Calculated properties

rhombohedral MnCoC$_{2}$O$_{6}$ (R$\bar{3}$, #148)
functional: r2SCAN+rVV10
directionally averaged hole effective mass (harmonic mean): 3.601 m₀
maximum local spin moment: 4.207 Bohr magnetons